DFT results

## Ag8Zn4In in C2/m
r2SCAN results
spectral width of the hyperbolic regime: 0.00 eV
average imaginary part of the interband relative permittivity (800–2500 nm): 35

## Ba4 In3 Sn1 in Pmm2
r2SCAN results
remark: metallic, and in good metals electrons carry most of the heat
B/G: 1.77
longitudinal acoustic velocity: 2.95 km s⁻¹
S-wave velocity V_S: 1.67 km s⁻¹
Debye-averaged speed of sound: 1.86 km s⁻¹
θ_Debye: 160 K
κ_L,min: 0.29 W m⁻¹ K⁻¹